## clean (101̄0) surface of GaN, surface N atom (bonded to 3 Ga, and to C of the adsorbate; level with the adsorbate-free surface's top heavy atom) beside intact adsorbed acetylacetone (enol), adsorbed at a surface density of 1.01 × 10¹⁴ per cm²
r2SCAN+rVV10 results
remark: at best metastable, as a reacted form is lower
shortest N-Ga bond distance: 1.95 Å
maximum N–Ga bond length: 1.97 Å
surface–adsorbate N–C bond length: 1.55 Å